crystal, space group, system, functional, defect formation enthalpy ΔHf [eV]
HfMnGe, P-62m, "neutral Mn vacancy, Mn-rich", r2SCAN, 1.85
chalcopyrite CuBS2, -, "V_{Cu}^0, in the copper-rich limit", PBEsol, 0.41
BiSbTe3, R3m, "neutral Te vacancy, Te-rich", r²SCAN+rVV10, 1.65
hexagonal RhCrAs, "P-62m, No. 189", "V_{Cr}^0, in the chromium-rich limit", r2SCAN, 0.50